DFT results

Task: estimate the DFT-r2SCAN result for TaPtAl (F-43m).
Answer: shear modulus 88 GPa and Young's modulus 229 GPa